Compound & Space group & Method & Result \\
\hline
Zr4ZnC3 & P63/mmc & r2SCAN & permittivity at 633 nm (ε1) 3.8; permittivity at 633 nm (ε2) 9.8 \\
Sr5CaBr12 (strontium calcium bromide) & C2/m, no. 12 & r²SCAN+rVV10 & mean Bader basin volume (Sr) 19.7 Å³; mean Bader basin volume (Ca) 14.1 Å³; mean Bader basin volume (Br) 43.2 Å³ \\